isolated slab of 6 cation layers cleaved from bulk rutile TiO₂ (P42/mnm) along the (100) plane, 2×2 cell, 1 × (O → 2 Cl) on each face, 54 Å² cell by r2SCAN+rVV10 (remark: not checked against measurements) -> ⟨q_Bader⟩ of cations in cation layer 1 (surface layer = 1, average of both faces) 2.25 e, ⟨q_Bader⟩ of cations in cation layer 2 (surface layer = 1, average of both faces) 2.34 e, ⟨q_Bader⟩ of cations in cation layer 3 (surface layer = 1, average of both faces) 2.35 e
antipolar Pbca Hf₀.₅Zr₀.₅O₂ (211) slab in vacuum (5 cation layers), hkl relative to a 10.0 Å × 5.2 Å × 5.1 Å cell, alternating Hf and Zr cation planes, each surface covered with 3 HF per 90 Å² cell by r2SCAN+rVV10 (remark: not checked against measurements; sensitive to the arrangement of H) -> mean cation Bader charge QB in cation layer 1 from the higher-vacuum-level side 2.68 e, mean cation Bader charge QB in cation layer 2 from the higher-vacuum-level side 2.67 e, mean cation Bader charge QB in cation layer 3 from the higher-vacuum-level side 2.67 e, mean cation Bader charge QB in cation layer 4 from the higher-vacuum-level side 2.67 e, mean cation Bader charge QB in cation layer 5 from the higher-vacuum-level side 2.68 e
a free-standing (211) film of 5 cation layers cut from antipolar orthorhombic (Pbca) HfO2, indexed on a 10.0 × 5.2 × 5.0 Å cell, with 4 × (O replaced by 2 F) on each face per 89 Å² cell by r2SCAN+rVV10 (remark: not checked against measurements) -> ⟨q_Bader⟩ of cations in cation layer 1 (surface layer = 1, average of both faces) 2.69 e, ⟨q_Bader⟩ of cations in cation layer 2 (surface layer = 1, average of both faces) 2.67 e, ⟨q_Bader⟩ of cations in cation layer 3 (surface layer = 1, average of both faces) 2.66 e